Simulation summary

Ru substituting for Cu at the (101)[010] symmetric tilt grain boundary in θ-CuAl2, one solute atom per 0.92 nm² by RPBE (remark: not checked against measurements; a lower structure of the clean boundary exists) -> segregation energy from a substitutional site in bulk CuAl2 (negative if bound) (most stable site) -0.25 eV